Simulation summary

r²SCAN gives Hf2Ti3Ni2Os3 (Pmma) a total magnetic moment per atom of 0.00 μB per atom.
PBE predicts that Tb2PdTl (Fm-3m) (remark: 4f moments left out) has a total magnetic moment per atom of 0.00 μB per atom.
r²SCAN gives NiPdGe2 (Pmc21) a total magnetic moment per atom of 0.00 μB per atom.
r²SCAN gives Ca3TlAs (Cmmm) a total magnetic moment per atom of 0.00 μB per atom.
r2SCAN+U gives Rb2CuTi2F12 (P21) a total magnetic moment per atom of 0.00 μB per atom.
HSE06 predicts that sodium carbonate (P-62m) has a total magnetic moment per atom of 0.00 μB per atom.
HSE06 predicts that LuHfO3F (P21) has a total magnetic moment per atom of 0.00 μB per atom.
HSE06 gives SrCaMgP2 (Cmc21) a total magnetic moment per atom of 0.00 μB per atom.
r2SCANh predicts that Na2SrTa2O7 (I4/mmm) has a total magnetic moment per atom of 0.00 μB per atom.
r2SCAN+rVV10 predicts that VRe2O8 (P-3m1) has a total magnetic moment per atom of 0.00 μB per atom.
r2SCAN+rVV10 gives Tl2MnO4 (C2/m) a total magnetic moment per atom of 0.14 μB per atom.
r2SCAN+U+rVV10 predicts that RbCoI4 (P-1) has a total magnetic moment per atom of 0.00 μB per atom.